Simulation summary

At the PBE level, Li₂Pt [P6/mmm] shows an E_f of -0.54 eV per atom.